formula & space group & case & method & remark & result \\
\hline
pristine p(2×2)-reconstructed Ge(100) with buckled dimers & - & Cl atom (bonded to Zr; one of 3 alike) of intact adsorbed ZrCl4, adsorbed at a surface density of 0.78 × 10¹⁴ per cm² & r2SCAN on r2SCAN+rVV10 geometries & - & Bader charge of Cl (ground state) -0.66 e; Bader charge of Cl (with the core hole, counting its charge) 0.01 e; adsorbate's gain of Bader electrons with the core hole (which overstates the charge transfer) 0.23; range of the initial-state Cl 2p3/2 shifts over the like atoms (highest less lowest) 0.16 eV \\
hydroxylated bixbyite In2O3(111), with 3.4 bridging OH per nm² & - & Cl atom (in Cl5Si2; bonded to Si; one of 4 alike) of the adsorbed product of the step O-H* + Si2Cl6 → O-Si(SiCl3)Cl2* + HCl (SiCl3 = trichlorosilyl), coverage 0.56 per nm² & r2SCAN on r2SCAN+rVV10 geometries & the product may have lower forms & Bader charge of Cl (ground state) -0.73 e; Bader charge of Cl (with the core hole, counting its charge) 0.01 e; adsorbate's gain of Bader electrons with the core hole (which overstates the charge transfer) 0.13; range of the initial-state Cl 2p3/2 shifts over the like atoms (highest less lowest) 0.68 eV \\
4H-SiC & P63mc & B on Si's site next to Cl on C's site, 4H polytype, charge 0, on the C site with 4 Si at 1.88 to 1.90 Å and the Si site with 4 C at 1.88 to 1.89 Å, atom: Cl with 3 Si at 2.19 to 2.62 Å and 1 B at 2.37 Å, part of the defect & r2SCAN & - & Bader charge of Cl (ground state) -0.85 e \\
bare C54-phase TiSi$_{2}$(001) & - & Cl atom (bonded to Ti of the surface) of reacted SiMe2Cl2 (split into C2H6ClSi (on Si and Ti) and Cl (on Ti)), adsorbed at a surface density of 0.64 × 10¹⁴ per cm² & r2SCAN on r2SCAN+rVV10 geometries & the thin slab distorts; the surface is metastable, as it has a lower form; other products may be lower & Bader charge of Cl (ground state) -0.66 e; Bader charge of Cl (with the core hole, counting its charge) -0.02 e; adsorbate's gain of Bader electrons with the core hole (which overstates the charge transfer) 0.43 \\
cubic HfN & Fm$\bar{3}$m & Cl interstitial, most stable site, Cl takes a site of N and pushes that atom out, Cl next to 4 N and 6 Hf, host N displaced off the lattice sites & r2SCAN & - & Bader charge of Cl -0.91 e; Bader volume of Cl 15.2 Å³ \\
tetragonal NbAl$_{3}$ & I4/mmm & Cl interstitial, alternative low-energy site, Cl coordinated by 5 Al and 1 Nb, 1.43 Å from the nearest ideal Al position, with host Al displaced off-lattice & r2SCAN & - & Bader charge of Cl -1.46 e; Bader volume of Cl 18.0 Å³ \\
pristine MgO(100) & - & Cl atom (in Cl3Ti; bonded to Ti; Cl-Ti 2.21 Å) of the adsorbed product of the step TiCl4 → TiCl3* + Cl*, adsorbed at a surface density of 0.71 × 10¹⁴ per cm² & r2SCAN on r2SCAN+rVV10 geometries & the product may have lower forms & Bader charge of Cl (ground state) -0.56 e; Bader charge of Cl (with the core hole, counting its charge) 0.07 e; adsorbate's gain of Bader electrons with the core hole (which overstates the charge transfer) 0.24 \\
pristine TiN(100) & - & Cl atom (in Cl2P; bonded to P, and to Ti of the surface; one of 2 alike) of reacted PCl3 (split into Cl2P (on Ti) and Cl (on Ti)), adsorbed at a surface density of 0.86 × 10¹⁴ per cm² & r2SCAN on r2SCAN+rVV10 geometries & other products may be lower & Bader charge of Cl (ground state) -0.57 e; Bader charge of Cl (with the core hole, counting its charge) -0.02 e; adsorbate's gain of Bader electrons with the core hole (which overstates the charge transfer) 0.69; range of the initial-state Cl 2p3/2 shifts over the like atoms (highest less lowest) 0.13 eV \\
am-HfO$_{2}$ with a surface F concentration of 6.7 at./nm² & - & Cl atom (bonded to 2 F, and to O of the surface) of intact adsorbed ClF3, adsorbed at a surface density of 0.84 × 10¹⁴ per cm² & r2SCAN on r2SCAN+rVV10 geometries & one small patch, and a learned potential made the glass; the surface is metastable, as it has a lower form; partly dissociated, with a bond stretched by over 18%; at best metastable, as a reacted form is lower & Bader charge of Cl (ground state) 1.21 e \\
an extra Cl atom in amorphous TiSi & - & in one cell, at the most stable site, with nearby atoms Ti 2.35, Ti 2.39, Ti 2.49, Ti 2.53, Ti 2.67 Å away & r2SCAN & a most stable site has a host atom moved to another place, and a lower one may have been missed; a learned potential made the glass & Bader charge of Cl -0.92 e; rough partial volume of Cl 19.5 Å³; largest displacement of a host atom (one of Si) 1.58 Å \\
CoSi$_{2}$(111) without adsorbates, its outer trilayer consisting of one Co plane between two Si planes & - & Cl atom (bonded to W; Cl-W 2.36 Å) of intact adsorbed WCl5, adsorbed at a surface density of 0.91 × 10¹⁴ per cm² & r2SCAN on r2SCAN+rVV10 geometries & may be in another magnetic state; at best metastable, as a reacted form is lower & Bader charge of Cl (ground state) -0.53 e \\
hydroxylated α-quartz SiO$_{2}$(10$\bar{1}$0) with 7.6 vicinal silanol groups per nm² & - & Cl atom (bonded to Al; accepting an H bond from O; one of 2 alike) of intact adsorbed AlCl3, adsorbed at a surface density of 0.76 × 10¹⁴ per cm² & r2SCAN on r2SCAN+rVV10 geometries & - & Bader charge of Cl (ground state) -0.79 e; Bader charge of Cl (with the core hole, counting its charge) 0.03 e; adsorbate's gain of Bader electrons with the core hole (which overstates the charge transfer) 0.09 \\
adsorbate-free Rh(111) & - & Cl atom (bonded to 3 Rh of the surface; one of 2 alike) of the adsorbed product of the step SiH2Cl* → SiH2* + Cl* (earlier: SiH2Cl2 dissociates at its bond to Cl), adsorbed at a surface density of 1.01 × 10¹⁴ per cm² & r2SCAN on r2SCAN+rVV10 geometries & the product may have lower forms & Bader charge of Cl (ground state) -0.40 e; Bader charge of Cl (with the core hole, counting its charge) -0.01 e; adsorbate's gain of Bader electrons with the core hole (which overstates the charge transfer) 0.65 \\
single Cl atom inserted into amorphous Ti$_{42}$C$_{17}$N$_{41}$ & - & strongest binding site in one cell, Ti neighbor distances 2.36/2.37/2.44 Å & r2SCAN & a most stable site has a host atom moved to another place, and a lower one may have been missed; a learned potential made the glass & Bader charge of Cl -0.69 e; rough partial volume of Cl 8.8 Å³; largest displacement of a host atom (one of N) 3.06 Å \\
adsorbate-free Ta(110) & - & Cl atom (bonded to 3 Ta of the surface) of the adsorbed product of the step AlCl3 → AlCl2* + Cl*, adsorbed at a surface density of 0.81 × 10¹⁴ per cm² & r2SCAN on r2SCAN+rVV10 geometries & the product may have lower forms & Bader charge of Cl (ground state) -0.73 e; Bader charge of Cl (with the core hole, counting its charge) -0.17 e; adsorbate's gain of Bader electrons with the core hole (which overstates the charge transfer) 0.49 \\
2H-WSe$_{2}$ & - & complex of Cl replacing Se and Mo replacing W, 2H polytype, at the measured lattice, charge +1, atom: Cl with 1 Mo at 2.47 Å and 2 W at 2.47 Å, part of the defect & r2SCAN & - & Bader charge of Cl (ground state) -0.55 e \\
pristine anatase TiO$_{2}$(101) & - & Cl atom (bonded to Mo, and to Ti of the surface; Cl-Mo 2.86 Å, Cl-surface Ti 2.39 Å) of intact adsorbed MoOCl4, adsorbed at a surface density of 0.86 × 10¹⁴ per cm² & r2SCAN on r2SCAN+rVV10 geometries & partly dissociated, with a bond stretched by over 18%; at best metastable, as a reacted form is lower & Bader charge of Cl (ground state) -0.63 e; Bader charge of Cl (with the core hole, counting its charge) 0.04 e; adsorbate's gain of Bader electrons with the core hole (which overstates the charge transfer) 0.24 \\